{"formula": "ScOF", "sg": "Pnma, No. 62", "case": "P(O), 1/16 substitution", "xc": "MACE-MPA-0+D3(BJ) (machine-learned potential)", "substitutional energy [eV]": 8.79}
{"formula": "TaNbCo3Al3", "sg": "P4mm, No. 99", "case": "neutral v(Al) (12-fold site), supercell size: 32 atoms, reference: pure elements", "xc": "PET-OMat-S (machine-learned potential)", "formation energy E_f [eV]": 1.95}
{"formula": "PtAu8Ag6", "sg": "R-3, No. 148", "xc": "HSE06 hybrid DFT", "remark": "doubtful: it includes the strain energy of another functional's geometry", "enthalpy of formation [eV/atom]": 0.00}
{"formula": "MgPb3S4", "sg": "R-3m", "case": "(10-10) surface, 3.5 Å film", "xc": "PET-OMAD-S (machine-learned potential)", "γ_surf [J/m^2]": 0.49}
{"formula": "Ti6CN2", "sg": "P42/mnm", "xc": "PET-MAD-S 1.6 (machine-learned potential)", "enthalpy of formation [eV/atom]": -1.27}
{"formula": "Li2SeI6", "sg": "R-3", "xc": "rVV10", "remark": "without LO-TO splitting", "top zone-centre optical mode [1/cm]": 233}
{"formula": "Hf3Ru2NiGa2Al", "sg": "Amm2, No. 38", "xc": "PET-OMat-S (machine-learned potential)", "enthalpy of formation [eV/atom]": -0.62}
{"formula": "CoCu2Al4", "case": "thin film exposing the (100) face, slab thickness of about 12 Å, surface indexed in the ordered cell", "xc": "HSE06 hybrid DFT", "computed band gap [eV]": 0.00}